First-principles data

Formula; Space group; System; Theory; Remark; Energy of substitution [eV]
cubic Pt7Ni; Fm-3m, No. 225; nickel-site cobalt, 1/4 substitution; hybrid DFT (HSE06); doubtful: the cells may be in different spin or electronic states, so their differences needn't come from the stated change; -2.50
CsClF2; C2/m; Se substituting for Cl, 1 in 8; DFT (r2SCAN); -; 0.40
WMo5Al2; P-4m2; Ti substituting for W, 1 in 4; hybrid DFT (HSE06); -; -0.70
trigonal MgHgTe2; P3m1, No. 156; magnesium-site silver, 1/9 substitution; LAK; doubtful: it includes the strain energy of another functional's geometry; 2.22
CdHg2SSe2; Cm; Te substituting for S, 1 in 6; SG4; doubtful: it includes the strain energy of another functional's geometry; 0.38
monoclinic Mn2FeGaC; P2/m, No. 10; carbon-site nitrogen, 1/6 substitution; hybrid DFT (HSE06); doubtful: it includes the strain energy of another functional's geometry; -0.98
monoclinic Nb5V; C2/m, No. 12; niobium-site molybdenum (site 3 of 3), 1/20 substitution; PET-OMAD-S (machine-learned potential); -; -0.31
tetragonal Ta3B2; P4/mbm, No. 127; tantalum-site nickel (6-fold site), 1/18 substitution; r²SCAN+rVV10; -; 3.17
hexagonal Sc5Sn3; P6_3/mcm, No. 193; tin-site gallium, 1/12 substitution; DFT (PBEsol); -; 0.51
monoclinic ScInGaN3; C2/m, No. 12; gallium-site tin (site 1 of 2), 1/4 substitution; DFT (LDA); doubtful: it includes the strain energy of another functional's geometry; 1.69
TiAl3-type Pd3In; -; indium-site titanium, 1/8 substitution; DFT (PBEsol); -; -0.53
tetragonal Sr2Pd4P3Sb; P-4m2, No. 115; antimony-site tin, 1/4 substitution; PET-OMAD-S (machine-learned potential); -; -0.07
orthorhombic Sr2NiSi3; Pmm2, No. 25; nickel-site copper, 1/4 substitution; DFT (PBEsol); -; 0.31
monoclinic YSc3In2N6; Pm, No. 6; indium-site tin (site 2 of 2), 1/4 substitution; r²SCAN+SOC; doubtful: it includes the strain energy of another functional's geometry; 1.14
tetragonal Mg2ZrPt3; P4/mmm, No. 123; zirconium-site hafnium, 1/4 substitution; DFT (r2SCAN); doubtful; -0.06
SrPtH4; Immm; Au substituting for Pt, 1 in 6; DFT (LDA); doubtful: it includes the strain energy of another functional's geometry; 1.58